[DFT (PBE)] Bi3Se2S (P-3m1), (11-20) surface, 9.0 Å film: calculated band gap = 0.0 eV
[DFT-LDA] trigonal AlBCO (P3m1, trigonal), two-dimensional crystal, 5-layer: calculated band gap = 0.0 eV